{"formula": "CdO", "case": "thin film exposing the (110) face, roughly 8 angstroms thick", "xc": "PBE", "work function [eV]": 4.87}
{"formula": "Cd6S3SeTe2", "sg": "P31m, No. 157", "xc": "PET-OMat-S+D3(BJ) (machine-learned potential)", "transverse speed of sound in a polycrystal [km/s]": 1.493, "elastic Debye temperature [K]": 164.0}
{"formula": "ordered W0.5Mo0.5O3", "sg": "Pm, No. 6", "case": "Ta at the W position (Ta_{W}), 1/4 substitution", "xc": "rev-vdW-DF2", "net spin moment of the cell [μB]": 1, "largest spin moment on one atom [μB]": 0.474}
{"formula": "Sc3Ga5BAl3N12", "sg": "P31m", "xc": "HSE06", "remark": "doubtful: it includes the strain energy of another functional's geometry", "energy of mixing from ScGa2AlN4 and ScB2AlN4 in the P3m1 structure [meV/atom]": -1.630}